Crystal	System	Functional	Remark	Frozen-atom removal energy (to take neutral Si far away with every atom frozen) [eV]
bare silicon (100) with p(2×2) dimer buckling	recoil ejection of Si from the surface, kick 25° from the outward normal at a random open azimuth to the Si atom, which has 3 Si-Si bonds to the surface and is outermost, 1.18 nm² cell at 0 K	PBEsol on r2SCAN geometries	the same calculation in r2SCAN missed its lab check on differences between elements' cohesive energies	6.44